1. elpasolite-type InAgCs2F6, (331)-oriented surface: r2SCAN meta-GGA surface energy 0.4 J m⁻²
2. K2HfReO6 (P-6m2), (10-12) surface: r2SCAN+rVV10 (remark: may be polar) surface energy 0.9 J m⁻²
3. BiMg2BaSb (Pnma), (101)-oriented surface: r2SCAN meta-GGA surface energy 0.6 J m⁻²
4. delafossite CuYO2 (R-3m), (01-12)-oriented surface: r2SCAN meta-GGA surface energy 0.8 J m⁻²